We ran harmonic transition-state theory on r2SCAN+rVV10//rev-vdW-DF2 on the reaction RuO(Cp)* → RuO* + (Cp)* on Ru(10-11) (remark: the same calculation in rev-vdW-DF2 missed its lab check on barriers; DFT didn't follow the whole path) and found that its log10 of the rate constant of the forward reaction in s⁻¹ at 200 °C is 5.0, its log10 of the rate constant of the forward reaction in s⁻¹ at 300 °C is 6.4, its log10 of the rate constant of the forward reaction in s⁻¹ at 400 °C is 7.3 and its 300 °C reverse rate constant per site at unit coverages, log10(k/s⁻¹) is 1.9.

We ran harmonic transition-state theory on r2SCAN+rVV10//rev-vdW-DF2 on Mo(CH₃C(O)CC(CH₃)O)* → Mo* + CH₃C(O)CC(CH₃)O* on Mo(110) (remark: the same calculation in rev-vdW-DF2 missed its lab check on barriers) and found that its log10 of the rate constant of the forward reaction in s⁻¹ at 200 °C is 6.9, its log10 of the rate constant of the forward reaction in s⁻¹ at 300 °C is 7.9, its log10 of the rate constant of the forward reaction in s⁻¹ at 400 °C is 8.6 and its 300 °C reverse rate constant per site at unit coverages, log10(k/s⁻¹) is 4.6.